crystal & space group & system & functional & remark & result \\
\hline
the reaction Ir(CH2CHCHCH2)(Cp)* + O* → Ir(CH2CHCHCH2)* + cyclo[CH(O)CHCHCHCH]* on Ir(211) & - & - & harmonic transition-state theory on optB88-vdW//rev-vdW-DF2 & the same calculation in rev-vdW-DF2 missed its lab check on barriers; the path may rise further; a lower minimum lies just before the saddle; only an estimate, as no saddle converged & log10 of the forward rate constant in s⁻¹ at 200 °C, per site at unit coverages -10.4; log10 of the forward rate constant in s⁻¹ at 300 °C, per site at unit coverages -6.3; log10 of the forward rate constant in s⁻¹ at 400 °C, per site at unit coverages -3.4 \\
pristine GaAs(110) after an uptake of 1.5 Cl atoms nm⁻² & - & recoil ejection of Cl from the surface, kick along the outward normal to the Cl atom, which has 1 Cl-Ga bond to the surface and is outermost, 1.35 nm² cell at 0 K & r2SCAN molecular dynamics & not checked against measurements & E$_{th}$ for recoil ejection 4.44 eV; threshold recoil energy normalized to the frozen-atom removal energy 1.09 \\
α-cristobalite SiO$_2$(101) surface with 4.9 single silanol groups per nm² & - & band of the C-C stretch of CH3 bonded to C (one mode per cell) at the reacting site after the step O-MoCl4* + BEt3 → O-MoEtCl3* + BEt2Cl (earlier: MoCl5 binds at O-H and loses Cl as HCl), 1.6 nm² cell & DFT-PBEsol & the product may have lower forms & mean bond distance of the stretching bonds 1.521 Å \\
Ca/Zr co-doped SrTiO$_3$ perovskite (1 Ca replacing Sr and 1 Zr replacing Ti per 8 f.u.) & - & one quasi-random cell, stress-free, space group P1, pseudocubic axes a ≤ b ≤ c, single domain at 0 K and fixed strain & DFT-PBEsol & the same calculation in r2SCAN+rVV10 missed its lab check; the perovskite cell's tilts and polarity may come from its cation order; the cell is polar, so this may be a frozen ferroelectric's response; omits the quantum motion that keeps real SrTiO3 non-polar & Tr(ε$_{static}$)/3 99.0; static ε$_r$ (E ∥ a) 93.9; b-axis static k value 128; static permittivity ε$_c$ 75.0 \\
clean InP(110) surface & - & N atom (bonded to 2 C and Si) of intact adsorbed SiMe2(NMe2)2, coverage 0.68 per nm² & r2SCAN+rVV10 & - & internuclear distance of the nitrogen-carbon bond 1.45 Å; internuclear distance of the nitrogen-silicon bond 1.70 Å; height along the surface normal, measured from the adsorbate-free slab's topmost heavy atom 3.3 Å \\
beta-Si3N4 & P63/m & Tc on Si's site, charge -2, spin 1/2, about C1 symmetry, nucleus: N with 2 Si at 1.64 Å and 1 Tc at 2.05 Å, 2.05 Å from the atom with the most spin & DFT-HSE06 & - & ¹⁴N isotropic hyperfine coupling constant 0.02 MHz; ¹⁴N anisotropic hyperfine constant b (A∥ = a + 2b) 2.37 MHz; spin density integrated over the atom's Voronoi cell 0.050 electrons; p contribution to the site's PAW-sphere spin magnetisation 0.017 electrons \\
fluorinated monoclinic HfO2(-111), with 18.3 F per nm² & - & etch step *HfF4 + *O + HF(g) + H2O(g) → *HfF4-F + *O-H + H2O(g) (HF splitting its H-F bond over HfF4 and O, with H2O as the proton's relay), at a site where one Hf atom starts bonded to O at 1.96, O at 1.98, O at 2.22, F at 2.01, F at 2.05, F at 2.14, F at 2.34 Å, 1.31 nm² cell & RPBE//r2SCAN+rVV10 & not checked against measurements; an adsorbed atom ends beneath the surface; other bonds change too; the surface is metastable, as it has a lower form & reaction energy from the separated reactants to the separated products, at the best site found -0.26 eV \\
hydrogen-passivated Ge(100)-2×1 surface with one hydrogen atom on each dimer atom & - & etch step (*Ge)2(*GeH)Ge(OH) + H2O(g) + NH3(g) → (*Ge)(*GeH)Ge(OH)2 + *GeH + NH3(g) (H2O breaking the Ge-Ge back bond, with NH3 as the proton's relay), 1.28 nm² cell & RPBE//r2SCAN+rVV10 & r2SCAN+rVV10 missed its lab check on barriers; a barrierless path may exist & activation barrier relative to the adsorbed reactants 1.98 eV; barrier height relative to the separated reactants 1.70 eV; ΔE‡_rev (adsorbed products → TS) 0.80 eV \\
NbSi2 & P6222 & dissolved Ta, rich limits set by the pure elements or spontaneous vacancies, ignoring other compounds & optB86b-vdW on r2SCAN geometries & not checked against measurements & activation energy for interstitial diffusion at equilibrium under Nb-rich conditions, referenced to the most stable site 5.24 eV; activation energy for interstitial diffusion at equilibrium under Si-rich conditions, referenced to the most stable site 6.84 eV \\
orthorhombic Si$_2$CN$_4$ & Aea2, #41 & Nb substituting for C (NbC) & DFT-r2SCAN & - & closest niobium–nitrogen distance, charge state -1 1.84 Å; magnitude of the Nb displacement from its lattice site for defect charge -1 1.23 Å; closest niobium–nitrogen distance, charge state -2 1.85 Å; magnitude of the Nb displacement from its lattice site for defect charge -2 1.25 Å; closest niobium–nitrogen distance, charge state -3 1.83 Å; magnitude of the Nb displacement from its lattice site for defect charge -3 1.30 Å \\
wurtzite GaN & P63mc & interstitial Pt, charge +4, atom: N with 3 Ga at 1.95 to 2.00 Å and 1 Pt at 2.08 Å, 2.1 Å from the defect & r2SCAN ΔSCF & such values missed their lab check & N 1s core-electron binding energy shift (ΔCEBE) relative to the pristine lattice 1.72 eV; initial-state contribution to the N 1s core-level shift relative to the perfect crystal 2.13 eV; final-state relaxation contribution to the N 1s BE shift from the perfect-lattice value -0.41 eV \\
orthorhombic NiSi & Pnma, #62 & freestanding 1.11 nm (001) film, 16 atomic layers, both faces Si-terminated and cut 0.59 Å above the next Ni layer, with 5.9 N atoms/nm² adsorbed in an ordered layer on the top face, 300 K, current along [010] & RPBE on rescaled r2SCAN geometries & not checked against measurements & ballistic Landauer conductance per unit width at μ − E$_F$ = -0.2 eV 9.43 G₀/nm; ballistic Landauer conductance per unit width at μ − E$_F$ = -0.1 eV 9.15 G₀/nm; ballistic Landauer conductance per unit width at μ − E$_F$ = +0.1 eV 8.50 G₀/nm; ballistic Landauer conductance per unit width at μ − E$_F$ = +0.2 eV 7.53 G₀/nm \\
cubic SrTiO$_3$ (Pm-3m) doped with Ta on 12.5% of the Ti sites (2.1×10²¹ cm⁻³) & - & periodic array of neutral dopants, at the undoped r2SCAN lattice, no spin-orbit coupling & DFT-r2SCAN & not checked against measurements; forms that distort the whole host were lower & Fermi velocity relative to that of the undoped band, corrected for supercell zone folding 1.04; Fermi-surface spectral weight of the unfolded band 99 %; projection of the band onto Ta atoms at the Fermi surface 6.4 %; site-projected band weight at the Fermi surface (replaced atom, before doping) 12 % \\
amorphous InGaO_x (In/Ga = 3/1) & - & O atom (bonded to 2 In and 2 Ga; 3.50 Å from the defect) at an O vacancy (charge +2; the missing O was bonded to 3 In; nearest metals In at 2.5 Å, In at 2.6 Å, In at 2.9 Å, Ga at 3.1 Å and In at 3.2 Å) & HSE06 on r2SCAN geometries & such values missed their lab check; a learned potential made the glass; includes a lasting rearrangement of the glass & ¹⁷O C_Q 2.28 MHz \\
reaction dmap* → CH3N(CH3)CH2C(CH3)O* + H* on Al/Cu-terminated η2-CuAl(001) (axes b < c < a) & - & dmap: 1-dimethylamino-2-propoxide & optB88-vdW//rev-vdW-DF2 & the same calculation in rev-vdW-DF2 missed its lab check & forward activation barrier from the adsorbed reactant 1.62 eV \\
one Sc atom on free-standing monolayer h-BN with a four-atom hole (one N and its three neighbours) whose 6 rim atoms are replaced by O & - & - & r2SCAN+rVV10 & this method missed its lab check & E$_{ads}$ at the most favorable site, referenced to the isolated atom, positive for binding 1.59 eV; relative energy of the permeation transition state (reference: isolated atom) -1.35 eV; E$_f$ at the lowest-energy site (μ_Sc = bulk Sc) 2.61 eV; E$_{TS}$ for penetration vs. bulk Sc 2.85 eV; most favorable site energy, adatom on the perfect sheet as reference -0.94 eV; saddle-point energy for permeation through the sheet, relative to an adatom on the pristine sheet -0.70 eV \\
surface reaction N$_2$H$_4$(ads) → 2 NH$_2$(ads) on Rh(211) with CH$_2$CHCH$_2$ preadsorbed at a coverage of 2.8 nm⁻² & - & 1.07 nm² cell & harmonic transition-state theory on RPBE//rev-vdW-DF2 & - & log10 of the forward rate constant in s⁻¹ at 200 °C 9.7; log10 of the forward rate constant in s⁻¹ at 300 °C 10.3; log10 of the forward rate constant in s⁻¹ at 400 °C 10.8; log10 k$_b$ (s⁻¹ per site, unit coverages) at 300 °C -2.5 \\
amorphous 5:1:6 indium-gallium-zinc oxide & - & Zn atom (bonded to 4 O; 3.09 Å from the defect) at an O vacancy holding one H (charge +1; as H on metal; the missing O was bonded to 1 In and 2 Zn; nearest metals Zn at 1.9 Å, Zn at 2.0 Å, In at 2.3 Å, Zn at 2.8 Å and Zn at 3.1 Å) & HSE06 on r2SCAN geometries & such values missed their lab check; a learned potential made the glass; includes a lasting rearrangement of the glass & ⁶⁷Zn quadrupolar coupling constant C_Q 22.2 MHz \\
cubic Ta & Im$\bar{3}$m, #229 & Ir diffusion via vacancies, on Ta's site, paired with a vacancy of Ta & optB86b-vdW on r2SCAN geometries & not checked against measurements & activation energy for migration in three dimensions 1.99 eV; peak energy of the highest impurity–vacancy exchange step, measured from the most strongly bound impurity–vacancy pair 1.99 eV; binding energy of the solute–vacancy pair (positive values mean binding) 0.32 eV \\
thermal ALD of Mo2N on Mo/N-terminated β-Mo2N(001) from Mo(CO)6, then (CH3)3CNH2 & - & doses: 10 Pa for 2 s then 100 Pa for 10 s, with 5 s purges & a mean-field microkinetic model on optB88-vdW//rev-vdW-DF2 (worse than guessing on published processes) & this model missed its lab check; the model lacks some of a nitride's states, so a lack of growth may be false; growth from the precursor alone may be false; the model has no sink for the precursor's carbon, so any that stays limits growth; unlimited, CVD-like growth from an endless supply of gas, off the film's composition, with solid C favoured; the precursor alone deposits more if its residues can form a compound; not yet steady & net GPC (Mo, 200 °C) 0.38 atoms/nm²; net GPC (N, 200 °C) 0.00 atoms/nm²; net GPC (Mo, 300 °C) 9.9 atoms/nm²; net GPC (N, 300 °C) 0.00 atoms/nm²; net GPC (Mo, 400 °C) 3.0 atoms/nm²; net GPC (N, 400 °C) 0.00 atoms/nm² \\
cyclo[CH(SiH$_3$)CHCHCHCH]_ads → cyclo[CH(SiH$_2$)CHCHCHCH]_ads + H_ads at the Si/Ti-terminated Ti$_5$Si$_3$(0001) surface & - & - & optB88-vdW//rev-vdW-DF2 & not checked against measurements; the program warned about an electronic state & reaction energy relative to isolated adsorbed species, without coadsorbate interactions -1.27 eV \\
Cd–Te bond oxidation in Cd(OH)(H$_2$O)$_2$-TeH (CdTe cluster model) by aqueous H$_2$O$_2$ & - & 3 further explicit waters, etchant at 1 mol/L, multistep oxidation & ωB97M-V/SMD//B3LYP-D4 & this method missed its lab check; a structure keeps a stray imaginary mode; includes the metal's uptake of water; the metal may hold too few waters & Gibbs free energy of the reactant complex relative to the separated reactants at 25 °C 2.9 kJ mol⁻¹; Gibbs free energy of Int-1 referenced to reactants at infinite separation, bond whole, oxidant cleaved, no new group besides water on the metal, T = 25 °C -166.0 kJ mol⁻¹; relative Gibbs energy of TS2 (hydrogen transfer, 25 °C, separated reactants as zero) -160.6 kJ mol⁻¹; Gibbs energy of the second intermediate relative to the separated reactants, with the bond intact and no new group other than water on the metal after the oxidant has split, 25 °C -161.5 kJ mol⁻¹; Gibbs free energy of TS3 (Cd-O bond formation) relative to the separated reactants at 25 °C -154.3 kJ mol⁻¹; Gibbs energy of the third intermediate relative to the separated reactants (with the bond whole and a new group other than water on the metal after the oxidant has split, 25 °C) -168.7 kJ/mol \\
amorphous 2:1:3 indium-gallium-zinc oxide & - & Ga atom (bonded to 5 O; 3.07 Å from the defect) at interstitial H (charge +1; as a hydroxyl; nearest metals Zn at 2.6 Å, Ga at 2.8 Å, In at 2.8 Å, In at 2.8 Å and Ga at 2.9 Å) & DFT-r2SCAN & such values missed their lab check; a learned potential made the glass; includes a lasting rearrangement of the glass & ⁷¹Ga C_Q -4.0 MHz; asymmetry parameter η of the electric field gradient tensor 0.40 \\
cubic BN (F-43m) doped with Mg on 1.56% of the B sites (1.3×10²¹ cm⁻³) & - & periodic array of neutral dopants, at the undoped r2SCAN lattice, no spin-orbit coupling & LAK on r2SCAN geometries & not checked against measurements; its carriers are neither clearly free nor bound & CBM energy of the doped crystal relative to the pristine CBM, after alignment at the host cores 0.015 eV; band-unfolding weight of the CBM state 98 %; Mg character at the bottom of the conduction band 1.1 %; exchange splitting of the conduction band minimum (minority minus majority spin) 0.001 eV \\